We ran DFT-PBEsol on a neutral Ag vacancy (6-fold site) in SrAg5 (F-43m) (24-atom cell) and found that its density of states within about 0.4 eV of the Fermi level is 0.380 states/eV per atom.
We ran mBEEF on monoclinic NbTa3C5 (Cm) and found that its density of states within about 0.4 eV of the Fermi level is 0.347 states/eV per atom.
When neutral interstitial O (O_i) in tetragonal CoScBN (P4/nmm) (supercell size: 32 atoms) is calculated with DFT-HSE06, the density of states within about 0.4 eV of the Fermi level is 0.138 states/eV per atom.
When Ba-site K (KBa) in triclinic Bi3PtBa (P1) (on 1 of 6 sublattice sites) is calculated with DFT-HSE06, the density of states within about 0.4 eV of the Fermi level is 0.414 states/eV per atom.